DFT results

monoclinic Al₂Ca₄Si₂O₁₁ (#5), electron self-trapping by DFT-r2SCAN -> trapping energy 0.67 eV, energy level below the conduction band minimum 3.47 eV, lattice deformation energy 2.80 eV
xenotime YPO₄, self-trapped hole (STH) by DFT-r2SCAN -> trapping energy 0.53 eV, Et − Ev 1.69 eV, lattice deformation energy 1.16 eV
orthorhombic Ga₂S₃ (#44), electron self-trapping by DFT-r2SCAN (remark: no self-trapped carrier was found) -> trapping energy 0.00 eV
monoclinic PtN₂S₂ (#12), self-trapped hole (STH) by r2SCAN+rVV10 (remark: no self-trapped carrier was found) -> trapping energy 0.00 eV
orthorhombic Ba₃Sb₂O (#55), self-trapped hole (STH) by r2SCAN+rVV10 (remark: no self-trapped carrier was found) -> trapping energy 0.00 eV
monoclinic TaSr₂N₃ (#15), electron self-trapping by DFT-r2SCAN -> trapping energy 0.22 eV, energy level below the conduction band minimum 0.98 eV, lattice deformation energy 0.76 eV, barrier height for site-to-site hopping 0.10 eV
orthorhombic AlGa₂N₃ (#44), self-trapped hole (STH) by DFT-r2SCAN (remark: no self-trapped carrier was found) -> trapping energy 0.00 eV
orthorhombic ordered BaSe₀.₈S₀.₂ (#71), electron self-trapping by r2SCAN+rVV10 (remark: no self-trapped carrier was found) -> trapping energy 0.00 eV
tetragonal KNa₂O₂H (#107), electron self-trapping by DFT-r2SCAN (remark: no self-trapped carrier was found) -> trapping energy 0.00 eV
orthorhombic Sc₂SrS₄ (#62), self-trapped hole (STH) by DFT-r2SCAN (remark: no self-trapped carrier was found) -> trapping energy 0.00 eV
orthorhombic CaB₄O₇ (#31), electron self-trapping by DFT-r2SCAN -> trapping energy 0.42 eV, energy level below the conduction band minimum 1.21 eV, lattice deformation energy 0.79 eV, barrier height for site-to-site hopping 0.13 eV
rhombohedral LuNaS₂ (#166), electron self-trapping by DFT-r2SCAN (remark: no self-trapped carrier was found) -> trapping energy 0.00 eV
rhombohedral double perovskite BiBa₂SbO₆, self-trapped hole (STH) by DFT-r2SCAN (remark: no self-trapped carrier was found) -> trapping energy 0.00 eV
orthorhombic Sn₃CdCs₂Se₈ (#19), self-trapped hole (STH) by r2SCAN+rVV10 -> trapping energy 0.06 eV, Et − Ev 0.28 eV, lattice deformation energy 0.22 eV
trigonal AlYTeO₆ (#163), electron self-trapping by DFT-r2SCAN -> trapping energy 1.05 eV, energy level below the conduction band minimum 2.61 eV, lattice deformation energy 1.56 eV, barrier height for site-to-site hopping 0.62 eV
monoclinic SnHgAg₂Te₃S (#8), electron self-trapping by r2SCAN+rVV10 (remark: no self-trapped carrier was found) -> trapping energy 0.00 eV
orthorhombic BeHg₂Te₃ (#36), electron self-trapping by r2SCAN+rVV10 (remark: no self-trapped carrier was found) -> trapping energy 0.00 eV
T-YTaO4 (I41/a), self-trapped electron by DFT-r2SCAN -> trapping energy 0.72 eV, energy level below the conduction band minimum 1.72 eV, lattice deformation energy 1.00 eV, barrier height for site-to-site hopping 0.32 eV
tetragonal ordered Cu₂Cd₀.₅Zn₀.₅SnS₄ (#111), electron self-trapping by DFT-r2SCAN (remark: no self-trapped carrier was found) -> trapping energy 0.00 eV
rhombohedral Cd₂HgO₃ (#166), electron self-trapping by DFT-r2SCAN (remark: no self-trapped carrier was found) -> trapping energy 0.00 eV
Sr2NbN3 (C2/c), self-trapped hole by DFT-r2SCAN -> trapping energy 0.11 eV, Et − Ev 0.53 eV, lattice deformation energy 0.42 eV
tetragonal ZrGeO₄ (#88), self-trapped hole (STH) by DFT-r2SCAN -> trapping energy 0.47 eV, Et − Ev 1.47 eV, lattice deformation energy 1.00 eV, barrier height for site-to-site hopping 0.07 eV
Na2Ta4O11 (R-3c), self-trapped hole by DFT-r2SCAN -> trapping energy 0.77 eV, Et − Ev 2.15 eV, lattice deformation energy 1.38 eV, barrier height for site-to-site hopping 0.45 eV
anticotunnite Li₂O, self-trapped hole (STH) by DFT-r2SCAN -> trapping energy 0.61 eV, Et − Ev 1.99 eV, lattice deformation energy 1.38 eV